DFT results

With HSE06, we obtain for an O vacancy near the interface of SiO2 on Si(001) (0.0 Å into the Si from interface 1, total charge 0, reaction: Si-Si + HF → Si-F + H-Si) (remark: one path at one site in one model; an end point may not be fully relaxed; more than one step, with one saddle converged; not checked against measurements) a relative energy of the transition state (zero: separated neutral site and HF gas molecule) of 1.66 eV.

Calculations on an O vacancy near the interface of Si4O5N2 on Si(001) (0.3 Å into the amorphous Si4O5N2 from interface 1, total charge 0, reaction: Si-Si + HF → Si-F + H-Si) with RPBE (remark: one path at one site in one model; not checked against measurements) yield a relative energy of the transition state (zero: separated neutral site and HF gas molecule) of 1.61 eV and an energy of the final state with respect to the neutral site plus free HF of -0.70 eV.

With HISS, we obtain for an ordinary near-interface As–As bond in Al2O3/In0.5Ga0.5As(001) (As-terminated substrate) (1.2 Å into the In0.5Ga0.5As from interface 1, the upper As-terminated (001) face of In0.5Ga0.5As against Al2O3, total charge 0, reaction: among the atoms of As-As + HF, a step that breaks As-As, Al-O and F-H and forms As-As, As-H, Al-F and Al-F) (remark: one path at one site in one model; a more direct path may be much lower; an end point may not be fully relaxed; not checked against measurements) a relative energy of the transition state (zero: separated neutral site and HF gas molecule) of 0.16 eV.